Calculated properties

With DFT (r2SCAN), we obtain for trigonal Lu2ZrO2I4 in P3m1, trigonal a smallest splitting between the lowest and next conduction bands near the conduction band minimum of 0.96 eV, a smallest separation ΔE_min to the next band for near-edge hole states of 3.00 eV and a mean intralayer effective mass of holes with the r²SCAN functional of 0.42 m0.
Calculations on CsH in Pm-3m with r²SCAN+rVV10 yield a ΔE_f of -0.30 eV atom⁻¹. In experiments on CsH (rock-salt, Fm-3m), the formation enthalpy is -54.2 kJ/mol (298 K).
With DFT (r2SCAN), we obtain for trigonal LiMnTe2 in P3m1, trigonal an atomic volume of 30.5 Å3/atom.
Calculations on α-LaS2 in P21/c with r²SCAN+rVV10 yield a calculated band gap of 0.84 eV.
Calculations on hexagonal Mg3NiPt2Sn3 in P-62m, hexagonal with r²SCAN, for the best-conducting or the mean polarisation yield an energy of the lowest-lying plasmon mode for the most conducting or the mean polarization of 14.75 eV.
With Boltzmann equation in PET-MAD (on a structure that the potential relaxed and DFT didn't), we obtain for BiAl2Te2 in P-3m1 (temperature: 300) a MLIP-BTE ⟨κ_lat⟩ at 300 K of 7.60 W/m-K, a largest eigenvalue of the κ_l tensor at 300 K (MLIP + BTE) of 11.30 W/m-K, a min. principal κ_L (300 K, BTE, MLIP) of 0.20 W/m-K, a κ_L anisotropy (max/min) at 300 K from the phonon BTE with an ML potential of 61.89, an orientation-averaged phonon thermal conductivity at 300 K excluding phonon-isotope scattering (BTE with MLIP force constants) of 8.20 W/m-K and a mean ratio of phonon linewidth to phonon frequency at 300 K from the Boltzmann equation with MLIP force constants of 0.8 %.
With DFT (r2SCAN), we obtain for trigonal LiBeSi2P in P3m1, trigonal a calculated density of 2.24 g/cm³, an energy above the convex hull of competing phases of 365 meV atom⁻¹, an E_coh per atom of 3.65 eV atom⁻¹ and a N(E_F) of 0.23 per eV per atom.
Calculations on cubic Sc2PtZn in Fm-3m, cubic with DFT (PBEsol) yield an atomic volume of 17.5 Å3/atom.
With r²SCAN, of the electrons alone, at long wavelengths, we obtain for O'-form P2O5 a n of 1.605 and a birefringence of 0.027. When P2O5 (Pnma) is measured, the refractive index is 1.529 (orthorhombic, form of density 3.05 g/cm3). When P2O5 (tetragonal) is measured, the size of the birefringence is 0.025.
With DFT (PBEsol), we obtain for cubic MgZr3N in Pm-3m, cubic a resistivity ρ at 300 K of 27.8 μΩ·cm.
Calculations on cubic Th4AlP3 in Pm-3m, cubic with DFT (r2SCAN) yield a calculated density of 8.27 g/cm³, an E_coh per atom of 5.98 eV atom⁻¹ and a N(E_F) of 0.573 per eV per atom.
Calculations on trigonal PtAu2Al6 in P-3m1, trigonal with r²SCAN, from the optical spectrum yield an intraband plasma frequency of 7.39 eV.
Calculations on triclinic NaTbSi2O6 in P-1, triclinic with DFT (r2SCAN) (remark: 4f moments left out) yield a net magnetic moment μ of 0.00 μB/atom.
Calculations on β1-Cu3Al in Fm-3m with DFT (r2SCAN) yield a calculated density of 7.48 g/cm³, an energy above the convex hull of competing phases of 17 meV atom⁻¹, an E_coh per atom of 4.00 eV atom⁻¹ and a N(E_F) of 0.26 per eV per atom.
With r²SCAN, for the best-conducting or the mean polarisation, we obtain for cubic PtInAl in F-43m, cubic (remark: above a zero of ε1 at 2.78 eV that is too damped to count) an energy of the lowest-lying plasmon mode for the most conducting or the mean polarization of 14.71 eV.
With r²SCAN, of the electrons alone, we obtain for tetragonal InSn2I5 in I4/mcm, tetragonal a n of 2.812 and a birefringence of 0.246.